DFT results

α-scandium by DFT-r2SCAN => largest atomic moment 0.45 μB, magnetisation 0.32 T, size of the spin polarisation at Fermi level 16 %, lead of parallel spins over the best other order 14 meV per magnetic atom